C₈H₈Br₄ in P2₁/c, at 0.5 gigapascals; HSE06+D3(BJ) (remark: without LO-TO splitting); highest phonon wavenumber at q = 0 (without LO–TO splitting): 3158 cm^-1
RhLi₅O₄ in C2/m; MACE-MPA-0 (machine-learned potential) (remark: without LO-TO splitting); highest phonon wavenumber at q = 0 (without LO–TO splitting): 537 cm^-1
SrBaP₂O₆ in Cm; MACE-MPA-0 (machine-learned potential) (remark: without LO-TO splitting); highest phonon wavenumber at q = 0 (without LO–TO splitting): 1074 cm^-1
Al₅Ru in P4/mmm; PET-OMat-S (machine-learned potential) (remark: without LO-TO splitting); highest phonon wavenumber at q = 0 (without LO–TO splitting): 387 cm^-1